According to DFT-LDA, Ir3AlY2 [No. 166] has a density of electronic states g(E) within roughly 0.4 eV on either side of the Fermi level of 0.580 states/eV per atom. At the DFT-LDA level, a neutral vacancy on the aluminum sublattice in Al2BaSe2Te2 [No. 66] (28-atom cell, from the pure elements) (remark: doubtful: it includes the strain energy of another functional's geometry) shows an E_form of 3.74 eV. At the hybrid DFT (HSE06) level, a neutral tin antisite on the selenium site in a sheet of SnPd5Se2 (32-atom cell) shows a calculated energy gap between occupied and unoccupied states of 0.000 eV. According to v2-sregTM, the InNi4Sb (110) surface [No. 63] (10.9 Å film) has a work function of 4.46 eV. According to DFT (PBEsol), a neutral vacancy on the rhodium sublattice in GaNiRhMn [No. 216] (32-atom cell, from the pure elements) has an E_form of 1.01 eV. According to DFT (PBEsol), a (110) slab of PdIrNb2 (about 8 Å thick, with V for the outermost Nb) has a work function of 4.44 eV. According to DFT (r2SCAN), the PtNa2Se2 (100) surface [No. 36] (7.4 Å film) has an E_vac − E_VBM of 4.16 eV. At the DFT (PBEsol) level, Cu4Zn2Si2TeSe7 [P1] shows a formation energy referenced to the P1 phases of Cu2ZnSiTe4 and Cu2ZnSiSe4 of 7.708 meV per atom. According to DFT (r2SCAN), HfSc2Lu2N4 [No. 8] has a mean atomic volume of 13.7 Å3/atom. According to DFT (PBEsol), a sulfur atom occupying a nitrogen lattice site (next to 3 Ca, 2 Hf and 1 Zr) in Zr2HfCa3N6 [No. 12] (1 in 18) has a substitution energy E_sub of 0.23 eV. At the optPBE-vdW level, the Zn2MgN2 (10-11) surface [No. 164] (10.2 Å film) shows an E_vac − E_VBM of 3.95 eV. According to DSH, a titanium atom occupying an antimony lattice site in Ag5SbS4 [No. 36] (1 in 4) has a calculated largest energy gap near the Fermi level of 1.722 eV, a calculated energy gap between occupied and unoccupied states of 1.722 eV, a net spin magnetic moment per cell of 1 Bohr magnetons and a highest spin magnetic moment among all atomic sites of 0.742 Bohr magnetons. Experimentally, undoped Ag5SbS4 (stephanite, Cmc21) has a band gap of 1.6 eV. At the LAK level, FeLiO3 [No. 148] shows a highest spin magnetic moment among all atomic sites of 2.608 Bohr magnetons. According to hybrid DFT (HSE06), Al2InP3 [No. 9] has a calculated E_g (direct) of 2.507 eV. At the RS-DDH level, As substituting for N (5-fold site) in Mg2ZnBN3 [P63/mmc] (16.7% As) shows a calculated energy gap between occupied and unoccupied states of 0.000 eV. According to DFT (r2SCAN), Ru2BiLaO6 [No. 146] has a density of electronic states g(E) within roughly 0.4 eV on either side of the Fermi level of 0.738 states/eV per atom.